Calculated properties

Calculations on Ag diffusion along the Σ11 (113)[1-10] symmetric tilt grain boundary in fcc Cu with PBEsol (remark: the same calculation in r2SCAN missed its lab check) yield an Ag_Cu–V_Cu pair migration barrier along [11̄0] of 0.65 eV and an Ag_Cu–V_Cu pair migration barrier along [332̄] of 1.08 eV.
Calculations on a free-standing [0001] nanowire (d = 0.63 nm) of Al₃Pd₂ (P3̄m1) (periodic Al₆Pd₄ cell of 10 atoms, current parallel to the wire, at 300 K) with PBEsol on rescaled r2SCAN geometries (remark: not checked against measurements) yield a ballistic conductance at E − EF = -0.2 eV of 4.07 G₀, a ballistic conductance at E − EF = -0.1 eV of 0.785 G₀, a ballistic conductance at E − EF = +0.1 eV of 0.219 G₀ and a ballistic conductance at E − EF = +0.2 eV of 0.934 G₀.
With optB88-vdW//rev-vdW-DF2, we obtain for the reaction HI* → H* + I* on Ir(111) precovered with 5.8 I per nm² (1.03 nm² cell) (remark: not checked against measurements) a ΔE_rxn (species adsorbed separately) of -0.87 eV.
With PBEsol, we obtain for monoclinic (P21/c) HfO2 with Sc on 3.12% of the cation sites and P on 3.12% of the cation sites (stress-free, one quasi-random Hf30ScPO64 cell) (remark: not checked against measurements) a smallest of the three pseudocubic lattice parameters of 5.104 Å, a bpc (apc ≤ bpc ≤ cpc) of 5.159 Å and a longest pseudocubic lattice constant of 5.314 Å.
With optB88-vdW on rev-vdW-DF2 geometries, we obtain for an ordered monolayer of the phosphonic acid C4H11O3P (R-PO(OH)2 → RPO3H* + ½ H2, R = butyl) on bare Ti(0001) substrate (coverage 3.37 molecules nm⁻², 1 per surface cell) (remark: not checked against measurements; r2SCAN+rVV10's magnetism here may be an artefact; noisy by about 0.05 eV) a substrate workfunction (WF) before SAM deposition of 4.58 eV.
With rev-vdW-DF2//r2SCAN+rVV10, we obtain for NH2 adsorbed on fluorinated monoclinic ZrO2(001), with 7.5 bridging F per nm² (coverage 0.93 per nm², intact) (remark: not checked against measurements) an energy of adsorption, negative when adsorption is favorable of -1.16 eV.
Calculations on AlTi₂C (101̄0) (P6₃/mmc) (MAX-phase structure, 15.9 Å slab, relaxed in the 1×1 cell, a corrugated cut whose sides interlock by 0.88 Å, with Al outermost on both sides, for the Al atom 2.37 Å below the outermost atom) with r²SCAN (remark: r2SCAN probably overstates the clean faces' magnetism) yield an outward relaxation relative to the bulk-terminated position of -0.14 Å, a lateral atomic relaxation from the bulk-truncated position of 0.00 Å, a net Bader charge of -0.74 e and a nearest-neighbor Al-Al distance of 2.818 Å.
With r2SCAN+rVV10, we obtain for a surface Ga atom (bonded to 3 N, and to N of the adsorbate; level with the adsorbate-free surface's top heavy atom; one of 2 alike) beside the adsorbed product of the step N2H4 → NHNH2* + H* (N2H4 dissociates at a bond to H) on bare GaN(10-10) (coverage 1.01 per nm²) (remark: the product may have lower forms) a minimum Ga–N bond length of 1.86 Å, a length of the longest gallium–nitrogen bond of 1.96 Å and a surface–adsorbate Ga–N bond length of 2.09 Å.
Calculations on Bi on Ge's site next to C on Ge's site in diamond-cubic Ge (Fd-3m) (net spin 0 μB at charge +1 and 1 μB at charge 0) with r²SCAN (remark: such values missed their lab check) yield an E_rel (q = +1, from the q = 0 geometry) of 0.24 eV, a HR factor, q = +1, starting at the q = 0 geometry of 14, an effective harmonic phonon energy of the q = +1 potential energy curve in the +1/0 configuration coordinate diagram of 18 meV and an effective harmonic phonon energy of the q = 0 potential energy curve in the +1/0 configuration coordinate diagram of 11 meV.
Calculations on N on O's site near the interface of amorphous HfO2 on amorphous InGa3Zn2O8 (2.3 Å into the amorphous InGa3Zn2O8 from interface 1) with HISS (remark: one site in one model; shallow levels aren't counted; includes a wider rearrangement of the stack; a more oxidized form may be more stable; its depth differs with its charge) yield a stable charge state q at EF = EV (amorphous InGa₃Zn₂O₈) of 5 e and a stable defect charge for the Fermi level at the bottom of the conduction band of amorphous InGa₃Zn₂O₈ of -1 e.
Calculations on the reaction MoO2(CH3)I* + H* → MoO2I* + CH4* on Mo(111) with harmonic transition-state theory on optB88-vdW//rev-vdW-DF2 (remark: the same calculation in rev-vdW-DF2 missed its lab check on barriers; a pose with a barely broken bond is lower) yield a log10(k_rev/s⁻¹) at 300 °C, per site at unit coverages of 4.1.
With rev-vdW-DF2, we obtain for monolayer SnSe2 on a polar monolayer of α-In2Se3-type In2Te3 (2×2 on √3×√3 cells, rotated by 30°, the polar layer strained to fit, the polar layer's dipole towards SnSe2, which lies on its fourfold side) (remark: not checked against measurements; rough, as the gap is nearly or fully closed) a valence-band offset ΔEv (SnSe₂ minus polar layer) of -0.721 eV, an energy of the highest SnSe₂ valence state with respect to the vacuum underneath the polar layer of -6.485 eV and a SnSe₂ conduction band edge position versus the vacuum level outside the polar layer's bottom surface of -5.852 eV.
Calculations on the tungsten–vacancy complex (W_Hf–V_Hf) in baddeleyite-type hafnium dioxide (charge -1, spin 1/2, about C1 symmetry, nucleus: W with 7 O at 1.75 to 2.30 Å, part of the defect, 3.67 Å from the atom with the most spin) with HSE06 (remark: this charge is never the stable one) yield a Voronoi atomic spin population ρ of 0.000 electrons.
Calculations on the gas-phase reaction MoF6 + SiH3NHSiH3 → Mo(N(SiH3)2)F5 + HF (second reactant: a molecular model of an imide bridge; surface modeled: silicon nitride) with transition-state theory with Eckart tunneling on ωB97M-V//ωB97X-D3(BJ) (remark: not checked against measurements) yield a base-10 logarithm of the high-pressure-limit probability of reaction per collision at 400 °C of -12.4.
With r2SCAN with HSE06 band edges, we obtain for a bromine-on-phosphorus substitution in ordered Ga₀.₇₅Al₀.₂₅P (P4̄3m) (ordered phase of the alloy, optimal growth conditions for incorporation, chemical potentials of -1.52 eV (Br) and -1.05 eV (P) relative to their elemental references) (remark: not checked against measurements) an energy of formation for net charge +2 with the electron chemical potential at the VBM of -0.20 eV, an energy of formation for net charge +1 with the electron chemical potential at the VBM of 1.58 eV, an energy of formation for net charge 0 with the electron chemical potential at the VBM of 3.59 eV and a defect formation energy with EF halfway between the VBM and CBM of 2.08 eV.
With HSE06, we obtain for O_i near the a-SiO₂/a-InGaZnO₄ interface (3.7 Å from interface 1 in a-InGaZnO₄, bonded to 1 O for q = +2 and to 2 Ga + 1 In for q = -2) (remark: one site in one model; its depth differs with its charge; this method missed its lab check) a Fermi-contact term A_iso for O-17, atom of highest spin density, q = +1 of -53.5 MHz.